Q: What does HSEsol give for high tridymite (SiO2)?
A: The calculated band gap is 7.16 eV.
In the lab, SiO2 (phase not stated) shows a band gap of 9.0 eV (300 K).

Task: estimate the HSE result for Ba2TiO4 (space group I4/mmm).
Answer: calculated band gap 3.24 eV